| compound | symmetry | experimental value | theory | result |
|---|---|---|---|---|
| CrSiO3 | Pmma | - | r2SCAN+U | crystal density 3.43 g/cc |
| Tl5Tm2Bi3Te10 | Cmcm | - | r2SCAN+rVV10 | crystal density 7.78 g/cc; signed distance to the hull of all other phases (positive above) 36 meV atom⁻¹ |
| Th2IrCl2 | P-3m1 | - | HSE06+D3 | crystal density 8.97 g/cc |
| cubic FeBeB4 | #216 | - | PBE | crystal density 4.62 g/cc; signed distance to the hull of all other phases (positive above) 377 meV atom⁻¹; E_coh 5.39 eV atom⁻¹; N(E_F) 0.30 per eV per atom |
| orthorhombic MgSn2F6 | #58 | - | PBE | crystal density 3.27 g/cc; signed distance to the hull of all other phases (positive above) 12 meV atom⁻¹; E_coh 4.32 eV atom⁻¹ |
| tetragonal KCo4S4 | #139 | - | r2SCAN | crystal density 3.99 g/cc; E_coh 4.05 eV atom⁻¹; N(E_F) 0.40 per eV per atom |
| UMn2P2 | Pnma | - | PBE | crystal density 8.88 g/cc; signed distance to the hull of all other phases (positive above) 127 meV atom⁻¹; E_coh 4.88 eV atom⁻¹; N(E_F) 1.25 per eV per atom |
| PuSiO4 | I41/amd | density 7.366 g/cm³ (α, tetragonal) | r2SCAN | crystal density 7.39 g/cc; E_coh 6.45 eV atom⁻¹ |